Q: What does DD-r²SCAN give for Al on Sc's site in cubic Sc2O3 in Ia-3 (on the Sc site with 6 O neighbours at a mean 2.12 Å, net spin 1 μB at charge +1 and 0 μB at charge 0, in a metastable form at charge 0)?
A: The mass-weighted displacement ΔQ between the charge states (+1/0) is 2.82 amu^½ Å and the largest displacement of an atom between the charge states (+1/0) is 0.41 Å.

Q: What does HSE06 give for a Zn atom occupying a Ga lattice site adjacent to a vacant Ga site (Zn_Ga–Va_Ga) in zinc-blende gallium(III) arsenide (total magnetization (μB): 1 for q = -1, 0 for q = -2) (remark: the same atoms are lower as another defect; the spin is unsure; the pair isn't bound at some charges)?
A: The mass-weighted displacement ΔQ between the charge states (-1/-2) is 3.44 amu^½ Å and the largest displacement of an atom between the charge states (-1/-2) is 0.18 Å.

Q: What does DD-r²SCAN give for Cu in an interstitial position (Cu_i) in corundum (aluminium oxide) (total magnetization (μB): 0 for q = +1, 1 for q = 0) (remark: one charge is never the lowest (negative U))?
A: The mass-weighted displacement ΔQ between the charge states (+1/0) is 2.92 amu^½ Å and the largest displacement of an atom between the charge states (+1/0) is 0.29 Å.

Task: estimate the HISS result for an As atom occupying a Si lattice site adjacent to a vanadium atom occupying a Si lattice site in 4H-silicon carbide (on a hexagonal Si lattice site and a quasi-cubic Si lattice site, respectively, total spin moment 1 μB in the +1 charge state and 2 μB in the 0 charge state).
Answer: mass-weighted displacement ΔQ between the charge states (+1/0) 0.67 amu^½ Å and largest displacement of an atom between the charge states (+1/0) 0.07 Å

Q: What does HISS give for Cl on N's site in wurtzite AlN in P63mc (net spin 0 μB at charge +2 and 1 μB at charge +1)?
A: The mass-weighted displacement ΔQ between the charge states (+2/+1) is 1.88 amu^½ Å and the largest displacement of an atom between the charge states (+2/+1) is 0.24 Å.

Q: What does DD-r²SCAN give for a Na atom occupying a Ga lattice site (Na_Ga) in monoclinic gallia (Ga site in a shell of 6 O, mean radius 2.00 Å, charge states -1 and -2 with net moments of 1 μB and 0 μB respectively)?
A: The mass-weighted displacement ΔQ between the charge states (-1/-2) is 2.78 amu^½ Å and the largest displacement of an atom between the charge states (-1/-2) is 0.21 Å.

Q: What does HSE06 give for an O vacancy near the interface of m-ZrO2(001) on a-SiO2 (1.9 Å deep in the a-SiO2 layer measured from interface 2, bonded to 2 Si) (remark: one site in one model; not converged with the cell's size; this method missed its lab check; includes rebonding)?
A: The mass-weighted displacement ΔQ between the charge states (+2/0) is 21.7 amu^½ Å.

Q: What does HSE06 give for an Au atom occupying a Hf lattice site (Au_Hf) in ordered Hf0.5Zr0.5O2 in Pc (total magnetization (μB): 1 for q = -2, 0 for q = -3) (remark: it has rearranged away from the named sites)?
A: The mass-weighted displacement ΔQ between the charge states (-2/-3) is 12.26 amu^½ Å and the largest displacement of an atom between the charge states (-2/-3) is 0.81 Å.

Q: What does DD-r²SCAN give for S on N's site next to a vacancy of N in wurtzite GaN in P63mc (net spin 1 μB at charge +1 and 0 μB at charge 0)?
A: The mass-weighted displacement ΔQ between the charge states (+1/0) is 2.71 amu^½ Å and the largest displacement of an atom between the charge states (+1/0) is 0.18 Å.

Task: estimate the r²SCAN result for a S atom occupying an O lattice site adjacent to a vacant O site (S_O–Va_O) in wurtzite zinc(II) oxide (spin magnetic moments of 0 and 1 μB in charge states +2 and +1, respectively, metastable in charge state +1) (remark: one charge is never the lowest (negative U)).
Answer: mass-weighted displacement ΔQ between the charge states (+2/+1) 7.24 amu^½ Å and largest displacement of an atom between the charge states (+2/+1) 0.49 Å

Task: estimate the HISS result for interstitial Ni in monoclinic HfO2 in P21/c (net spin 1 μB at charge -1 and 0 μB at charge -2) (remark: one charge is never the lowest (negative U)).
Answer: mass-weighted displacement ΔQ between the charge states (-1/-2) 6.98 amu^½ Å and largest displacement of an atom between the charge states (-1/-2) 0.78 Å

Q: What does DD-r²SCAN give for an Au atom occupying a Zn lattice site (Au_Zn) in zinc-blende ZnS in F-43m (total magnetization (μB): 1 for q = 0, 0 for q = -1)?
A: The mass-weighted displacement ΔQ between the charge states (0/-1) is 5.66 amu^½ Å and the largest displacement of an atom between the charge states (0/-1) is 0.34 Å.

Task: estimate the r²SCAN result for N on O's site in rhombohedral LaAlO3 in R-3c (net spin 1 μB at charge +2 and 2 μB at charge +1, in a metastable form at charge +1) (remark: one charge is never the lowest (negative U); a lower electronic state was found).
Answer: mass-weighted displacement ΔQ between the charge states (+2/+1) 4.32 amu^½ Å and largest displacement of an atom between the charge states (+2/+1) 0.38 Å

Q: What does HISS give for Au on Si's site next to interstitial C in diamond cubic Si in Fd-3m (net spin 0 μB at charge -1 and 1 μB at charge -2) (remark: the same atoms are lower as another defect; the spin is unsure; may be a broken-symmetry spin state)?
A: The mass-weighted displacement ΔQ between the charge states (-1/-2) is 1.38 amu^½ Å and the largest displacement of an atom between the charge states (-1/-2) is 0.08 Å.

Task: estimate the HSE06 result for a near-interface O vacancy in a-SiO2/β-Ga2O3(-201) (1.3 Å deep in the a-SiO2 layer measured from interface 2, bonded to 2 Si) (remark: one site in one model; this method missed its lab check; includes rebonding).
Answer: mass-weighted displacement ΔQ between the charge states (+2/0) 21.6 amu^½ Å

Task: estimate the r²SCAN result for Ge on Si's site next to a vacancy of O in α-quartz SiO2 in P3221 (net spin 1 μB at charge +1 and 0 μB at charge 0, in a metastable form at charge 0) (remark: one charge is never the lowest (negative U)).
Answer: mass-weighted displacement ΔQ between the charge states (+1/0) 3.34 amu^½ Å and largest displacement of an atom between the charge states (+1/0) 0.35 Å

Task: estimate the HISS result for N on O's site in monoclinic ZrO2 in P21/c (on the O site with 3 Zr neighbours at a mean 2.09 Å, net spin 1 μB at charge +2 and 0 μB at charge +1, in a metastable form at charge +1) (remark: it has rearranged away from the named sites; one charge is never the lowest (negative U)).
Answer: mass-weighted displacement ΔQ between the charge states (+2/+1) 4.05 amu^½ Å and largest displacement of an atom between the charge states (+2/+1) 0.47 Å

Task: estimate the DD-r²SCAN result for a Co atom occupying an In lattice site (Co_In) in bixbyite indium sesquioxide in Ia-3 (In site, CN = 6 (O), d_avg = 2.18 Å, M = 1 μB (q = +1), 2 μB (q = 0), metastable at q = 0) (remark: a lower electronic state was found).
Answer: mass-weighted displacement ΔQ between the charge states (+1/0) 2.24 amu^½ Å and largest displacement of an atom between the charge states (+1/0) 0.26 Å

Task: estimate the r²SCAN result for Sb on Ga's site in zinc-blende GaP in F-43m (net spin 0 μB at charge +2 and 1 μB at charge +1).
Answer: mass-weighted displacement ΔQ between the charge states (+2/+1) 1.66 amu^½ Å and largest displacement of an atom between the charge states (+2/+1) 0.11 Å

Task: estimate the HISS result for a B atom occupying a Si lattice site adjacent to a C atom occupying a N lattice site (B_Si–C_N) in beta-silicon nitride (N site in a shell of 3 Si, mean radius 1.73 Å, charge states +2 and +1 with net moments of 0 μB and 1 μB respectively).
Answer: mass-weighted displacement ΔQ between the charge states (+2/+1) 3.87 amu^½ Å and largest displacement of an atom between the charge states (+2/+1) 0.57 Å

Task: estimate the HSE06 result for H_i near the o-HfO2(100)/a-SiO2 interface (on the a-SiO2 side, 1.5 Å from interface 2, bonds: 1 O at charge +1, 1 Hf and 1 Si at charge -1) (remark: one site in one model; its depth differs with its charge; this method missed its lab check; includes rebonding).
Answer: mass-weighted displacement ΔQ between the charge states (+1/-1) 10.5 amu^½ Å

Q: What does DD-r²SCAN give for a Zn atom occupying a Ti lattice site (Zn_Ti) in anatase titania (total magnetization (μB): 1 for q = -1, 0 for q = -2) (remark: one charge is never the lowest (negative U))?
A: The mass-weighted displacement ΔQ between the charge states (-1/-2) is 2.65 amu^½ Å and the largest displacement of an atom between the charge states (-1/-2) is 0.22 Å.

Q: What does DD-r²SCAN give for substitutional Se (Se_C) in cubic diamond (carbon) (spin magnetic moments of 1 and 0 μB in charge states -1 and -2, respectively, metastable in charge state -1)?
A: The mass-weighted displacement ΔQ between the charge states (-1/-2) is 1.87 amu^½ Å and the largest displacement of an atom between the charge states (-1/-2) is 0.29 Å.